Calculated properties

elementary step BHI* + * → BI* + H* on Mo(321) by RPBE//rev-vdW-DF2 (remark: a lower path, on which other bonds change too, may exist; further bonds break past the saddle) → intrinsic activation energy of the surface step, from the adsorbed reactant 0.66 eV
elementary step COH* + * → CO* + H* on Ru(10-11) by RPBE//rev-vdW-DF2 → intrinsic activation energy of the surface step, from the adsorbed reactant 1.04 eV